Simulation summary

Compound, Theory, Remark, Result, experiment
Si0.875Ge0.125/Si0.25Ge0.6875Sn0.0625 on Ge(110), HSE06 + spin-orbit coupling, -, electron barrier from the first layer into the second 0.403 eV; hole barrier from the first layer into the second -0.393 eV; theoretical first layer's gap 0.824 eV; theoretical second layer's gap 0.834 eV, -
Sr0.5Pb0.5Zr0.5Sn0.5O3/PbHfO3 on PbHfO3(001), a dielectric-dependent hybrid + spin-orbit coupling, -, hole barrier from the first layer into the second -0.196 eV; theoretical first layer's gap 4.48 eV; theoretical second layer's gap 3.48 eV, -
Pm-3m YPt3(100)/R3m InSe(0001) junction, r2SCAN+rVV10, this method failed a lab check: work of separation, work of separation 1.16 J/m², -
Ge/Al0.6875Ga0.3125As on Ge(110), HSE06 + spin-orbit coupling, -, hole barrier from the first layer into the second 1.04 eV; theoretical first layer's gap 0.716 eV; theoretical second layer's gap 1.95 eV, -
R-3c RhF3(01-12)/Pmc2_1 AlInN2(010) [wurtzite (10-10)] junction, r2SCAN+rVV10 with HSE06 band edges, -, valence offset (film less substrate) -0.741 eV; conduction offset (film less substrate) -0.0535 eV, -
C2SnTi3 MAX phase, DFT (r2SCAN), -, shear modulus 122 GPa; Young's modulus 295 GPa, "Young's modulus = 245 GPa (312 MAX phase, polycrystal, 298 K, nanoindentation)"
"I4_1/amd Sn(100)/Fm-3m TaN(100) junction, lattice match 2", r2SCAN+rVV10, -, work of separation 1.45 J/m²; shortest distance across 2.95 Å; contact potential 1.03 eV, -
Mg(0001)/1L SnSe contact, r2SCAN+rVV10, -, unrelaxed work of separation 0.651 J/m²; spacing 2.83 Å; work function of the contact 3.89 eV; change of vacuum level on adding the sheet 0.107 eV, -
"I-42d CdSnAs2(100)/Pm-3m BaSnO3(100) junction, lattice match 2", r2SCAN+rVV10 with HSE06 band edges, -, valence offset (film less substrate) 2.71 eV, -
Pnma ThSe2(101) on F-43m ZnTe(110), r2SCAN+rVV10 with HSE06 band edges, -, valence offset (film less substrate) -0.898 eV; conduction offset (film less substrate) -1.88 eV, -
R-3m BaTiF6(11-20)/P6_3/mmc BN(0001) junction, r2SCAN+rVV10, -, work of separation 0.247 J/m²; shortest distance across 2.77 Å; interface dipole 0.115 eV, -
Fm-3m TaC(100)/Cmcm NiB(010) junction, r2SCAN+rVV10, -, work of separation 1.90 J/m²; shortest distance across 1.88 Å; contact potential -1.61 eV, -
Pm-3m TmMg(100)/I-42m Cu2ZnGeS4(001) junction, r2SCAN+rVV10, -, shortest distance across 2.54 Å; interface dipole -1.32 eV, -
F-43m ScPdSb(110)/P6_3/mmc MoTe2(0001) junction, r2SCAN+rVV10, -, work of separation 0.648 J/m²; shortest distance across 2.68 Å; interface dipole -0.0866 eV, -
Fm-3m ZrC(100)/Im-3m Mo(100) junction, r2SCAN+rVV10, -, work of separation 3.29 J/m²; shortest distance across 2.18 Å; contact potential 0.0960 eV, -
Pm-3n V3Sn(111) on R-3m CsICl2(01-12), r2SCAN+rVV10 with HSE06 band edges, this method failed a lab check: a barrier's change between two metals on one substrate, electron barrier 0.909 eV; hole barrier 2.30 eV, -
P63/m Ca5P3O12F(0001) on R-3c Al2O3(0001), r2SCAN+rVV10, -, work of separation 1.51 J/m²; shortest distance across 1.85 Å; interface dipole -1.86 eV, -
Fd-3m Si(110)/R-3m RbPrSe2(10-14) junction, r2SCAN+rVV10, -, work of separation 0.715 J/m²; shortest distance across 2.36 Å; interface dipole 1.50 eV, -
"R-3m RbTbSe2(0001)/P6_3/mmc MnTe(0001) junction, lattice match 2", r2SCAN+rVV10 with HSE06 band edges, 4f levels left out, valence offset (film less substrate) 0.717 eV; conduction offset (film less substrate) 2.19 eV, -
P-3m1 Mg3Sb2(0001)/F-43m GaAs(110) junction, r2SCAN+rVV10, -, work of separation 0.815 J/m²; shortest distance across 2.58 Å; interface dipole -1.22 eV, -
Cc Cu2SiSe3(010) on Fm-3m Rb2O(110), r2SCAN+rVV10, -, work of separation 1.19 J/m²; shortest distance across 1.58 Å; interface dipole 2.41 eV, -
interface between PtSi and Ge(110), r2SCAN with HSE06 band edges, -, electron barrier 0.617 eV; hole barrier 0.0356 eV, -
P63mc AlN(0001)A on P63/mmc WS2(0001), r2SCAN+rVV10, -, work of separation 0.725 J/m²; shortest distance across 2.57 Å; interface dipole 0.242 eV, -
P6/mmm SrAg5(11-21)/I4/mmm TiH2(101) junction, r2SCAN+rVV10, -, work of separation 1.50 J/m²; shortest distance across 2.04 Å; contact potential -0.494 eV, -
I-42d SiO2(110)/P6_3mc InN(10-10) junction, r2SCAN+rVV10 with HSE06 band edges, -, valence offset (film less substrate) -3.42 eV; conduction offset (film less substrate) 3.73 eV, -
I4/m Hf5Te4(110)/P4/nmm CuMnAs(001) junction, r2SCAN+rVV10, -, work of separation 1.75 J/m²; shortest distance across 2.65 Å; contact potential -1.19 eV, -
P4_2/mmc PtS(112)/R-3m CaGa2As2(10-14) junction, r2SCAN+rVV10, -, work of separation 1.73 J/m²; shortest distance across 2.40 Å; interface dipole 1.44 eV, -
2D heterostructure PdSe2/MoTe2, r2SCAN+rVV10 with HSE06 band edges, this method failed a lab check: barrier for holes, hole barrier from the lower sheet into the upper 0.805 eV, -
P4/mmm MnAl(001)/Fm-3m Na2O(111) junction, r2SCAN+rVV10, -, shortest distance across 3.09 Å; interface dipole 1.38 eV, -
P-6m2 NbN(10-10)/Fm-3m MgS(100) junction, r2SCAN+rVV10, this method failed a lab check: work of separation, work of separation 0.389 J/m², -
2D heterostructure WTeSe/PtSe2, HSE06 with r2SCAN's spin-orbit shift, -, theoretical lower sheet's gap 1.74 eV; theoretical upper sheet's gap 1.49 eV, -
Pnma YFeO3(100)/R-3c LaAlO3(11-20) junction, r2SCAN+rVV10 with HSE06 band edges, -, valence offset (film less substrate) 0.596 eV; conduction offset (film less substrate) -1.02 eV, -